* hydroxylated m-HfO2(-111) slab with 2.3 singly coordinated and 2.3 bridge-bonded OH groups per nm² of surface, C atom (bonded to 3 H and Si) of intact adsorbed SiMeCl3, 0.76 nm⁻² coverage: HSE06 ΔSCF on r²SCAN+rVV10 geometries (remark: not checked against measurements; at best metastable, as a reacted form is lower) core-level C 1s binding-energy shift (relative to C bonded to 3 H and Si in gaseous SiMeCl3) -1.35 eV
* ferroelectric LiNbO3, interstitial Fe atom (Fe(i)), at the chemical-potential limit giving the lowest formation energy, Δμ(Fe) = 0 eV (elemental reference): r²SCAN with HSE06 band edges (remark: a lower state may be missing; an unsure finite-size correction; not checked against measurements) formation energy at the VBM for charge state +6 -12.43 eV
* cubic Y2O3 (space group Ia-3, cubic), Ge–N defect pair (GeY–NO), charge 0, on the Y site with 6 O at 2.25 to 2.33 Å, atom: N with 1 Ge at 1.83 Å and 3 Y at 2.39 to 2.45 Å, part of the defect: r2SCAN meta-GGA QTAIM atomic charge of N in the ground state -1.76 e
* bixbyite In2O3(111) with a fluorinated surface holding 10.1 F per nm², etch step *InF3 + *O + HF(g) + H2O(g) → *InF3-F + *O-H + H2O(g) (HF splitting its H-F bond over InF3 and O, with H2O as the proton's relay), at a site with one In that starts bonded to O at 2.09, O at 2.17, O at 2.29, F at 2.11, F at 2.16 and F at 2.24 Å, 1.78 nm² cell: transition-state theory on HSE06-D3(BJ)//r²SCAN+rVV10 (remark: not checked against measurements; a higher saddle may lie on the way; a lower path may exist; a surface atom is also pulled from its site; the products lie above the transition state; the surface has many forms, and lower ones may exist) log10(k/s⁻¹) for barrier crossing from the adsorbed state at 25 °C -12.5, log10(k/s⁻¹) for barrier crossing from the adsorbed state at 250 °C -1.5, log10(k/s⁻¹) for barrier crossing from the adsorbed state at 600 °C 4.3